Computed values

Crystal & Space group & Case & expt. & Method & Remark & Surface energy [J/m²] \\
\hline
TiMo2RuN2 & Imm2 & (100)-oriented surface, 6.3-Å-thick slab & - & r2SCAN+rVV10 & doubtful: it includes the strain energy of another functional's geometry & 2.18 \\
rhombohedral elemental antimony & R-3m & (0001)-oriented surface, 11.0-Å-thick slab & - & PET-MAD-S 1.6 (machine-learned potential) & - & 0.19 \\
theta-aluminum(III) oxide & - & (001)-oriented surface, 10.9-Å-thick slab & Al2O3 (phase not stated): mean surface energy = 0.905 J/m² (polycrystal) & rSCAN & doubtful: it includes the strain energy of another functional's geometry & 1.68 \\
LaSO & Cmce & (110)-oriented surface, 5.4-Å-thick slab & - & MACE-MPA-0+D3(BJ) (machine-learned potential) & - & 1.21 \\
InTaS2Se2 & P21/c & (001)-oriented surface, 6.3-Å-thick slab & - & PBE & doubtful: it includes the strain energy of another functional's geometry & 0.14 \\
MgZn5O6 & P31m & (10-10) surface, 14.8 Å film & - & PBE & - & 0.90 \\
chromium orthoniobate & I-4m2 & (100)-oriented surface, 3.9-Å-thick slab & - & PBEsol & - & 0.68 \\
PbFCl-type SrFBr & - & (100)-oriented surface, 10.5-Å-thick slab & - & PBE & doubtful: it includes the strain energy of another functional's geometry & 0.44 \\
zinc-blende aluminium antimonide & - & (110)-oriented surface, 6.6-Å-thick slab & - & PBE & - & 0.57 \\
rh-diindium trioxide & - & (0001)-oriented surface, 7.3-Å-thick slab & - & PET-MAD-S 1.6 (machine-learned potential) & - & 1.32 \\
lithium cobalt dioxide & P63mc & (11-20)-oriented surface, 4.3-Å-thick slab & - & revTPSS & doubtful: it includes the strain energy of another functional's geometry & 2.30 \\
CoPtSi4 & P4/mmm & (101)-oriented surface, 9.6-Å-thick slab & - & LDA & doubtful: it includes the strain energy of another functional's geometry & 1.29 \\
Ge2Si5C & I-4 & (100)-oriented surface, 7.9-Å-thick slab & - & SCAN & doubtful: it includes the strain energy of another functional's geometry & 1.65 \\
dhcp aluminium & P63/mmc & (0001)-oriented surface, 4.7-Å-thick slab & Al (Fm-3m): mean surface energy = 1.14 J/m² (in ultra high vacuum or helium) & r2SCAN & - & 0.84 \\
MgCd2Zn3O6 & C2 & (100)-oriented surface, 10.1-Å-thick slab & - & r2SCAN & doubtful: it includes the strain energy of another functional's geometry & 0.98 \\
scandium orthoaluminate & R3c & (11-20)-oriented surface, 7.6-Å-thick slab & - & MACE-MPA-0 (machine-learned potential) & - & 1.41 \\